When Ta2RuSi2 (P4/mbm) is calculated with PET-OMat-S (machine-learned potential), the E_f is -0.57 eV per atom.
We ran mTASK on MgMnSe2 (P-4m2) (-1% biaxial strain in the (001) plane) (remark: doubtful: the cells may be in different spin or electronic states, so their differences needn't come from the stated change) and found that its CBM effective mass is 0.22 m_e.
When OsCl4 (Cmmm) (-1% biaxial strain in the (001) plane) is calculated with HSE06+D3, the theoretical energy band gap is 2.08 eV.
We ran r²SCAN on GaAl7As8 (Pmm2) and found that its hole conductivity effective mass (directional harmonic mean) is 0.247 m_e.